crystal & symmetry & case & theory & average volume per atom [A^3/atom] \\
\hline
HfThCl$_8$ & I-4m2 & +1.5% biaxial strain parallel to (110) & r2SCAN+D3(BJ)-ATM & 25 \\